We ran HSE on ZnCd2O3 (space group #44) and found that its HSE06 Fermi surface complexity factor for electrons is 0.9, its minimum eigenvalue of the electron effective mass tensor at the HSE06 level is 0.18 m_0, its HSE06 conduction-band effective mass in the heavy-mass direction is 0.19 m_0, its assured HSE06 conduction-band complexity factor is 0.9, its assured m*_DOS,e (HSE06) is 0.18 m_0 and its average effective mass of the heavier carrier (HSE06) is 1.682 m_0.